Calculated properties

crystal & symmetry & case & functional & result \\
\hline
V2FeB2 & P4/mbm & dilute Zr solute & r2SCAN & solution energy of Zr relative to its pure element 0.44 eV; ΔH_sol(Zr) at saturation 1.70 eV; relaxation volume of the Zr solute 8.9 Å³ \\
Ti2NbPd & Fm-3m & (331) surface & r2SCAN & surface formation energy 2.19 J/m2 \\
NaInTe2 & Ibam & no spin & r2SCAN+rVV10 & formation energy from the elements -0.73 eV atom⁻¹ \\
Lu24Cu23AlO72 & P-1 & - & r2SCAN+U & formation energy from the elements -2.31 eV atom⁻¹ \\
Tb2Ni2In & Cmmm & (041) facet, NM calculation & r2SCAN & surface formation energy 1.24 J/m2 \\
SrSiP2 & C2/c & (001) facet & r2SCAN & surface formation energy 0.76 J/m2 \\
Fe8Ga & R-3 & (21-31) facet & r2SCAN & surface formation energy 2.41 J/m2 \\
Mo6Co7 & R-3m & - & PBEsol & bulk modulus B_0 291 GPa \\
ScRhO3 & P21/c & - & the study of doping limits (r2SCAN, against HSE06's band edges) & n-type pinning energy below the CBM 0.849 eV; p-type doping limit above the VBM -1.05 eV \\
La2InO2 & I4/mmm & (001) facet & r2SCAN & surface formation energy 0.83 J/m2 \\
HfPd5Ge & P4/mmm & (001) facet & the study of adsorption in the RPA (on RPBE's orbitals and structures) & RPA energy of H at the top site relative to its most stable non-top site 0.30 eV \\
Y3BiS6 & P21/m & - & a fit to the RPA's screening (on r2SCAN's bands) & inverse range of the dielectric screening 1.27 Å⁻¹ \\